Calculated properties

HfVB₄ (space group P6/mmm, No. 191), dilute limit of Ca doping by r²SCAN => heat of solution of Ca -0.91 eV, heat of solution of Ca at saturation 0.80 eV, change of volume by one atom of Ca 2.7 Å³
Ta₄C₂N (space group R3̄m, No. 166), dilute limit of Ca doping by r²SCAN => heat of solution of Ca -0.87 eV, heat of solution of Ca at saturation 0.13 eV, change of volume by one atom of Ca 3.7 Å³
FeB-type HfB, dilute limit of Ca doping by r²SCAN => heat of solution of Ca 3.23 eV, heat of solution of Ca at saturation 3.23 eV, change of volume by one atom of Ca 5.6 Å³
Co₃Ir₇ (space group C2/m, No. 12), dilute limit of Ca doping by r²SCAN => heat of solution of Ca 1.04 eV, heat of solution of Ca at saturation 2.68 eV, change of volume by one atom of Ca 10.5 Å³